Calculated properties

| compound | space group | theory | computed energy gap [eV] |
|---|---|---|---|
| orthorhombic HKO3Si | Cmce | HSE06 | 6.6 |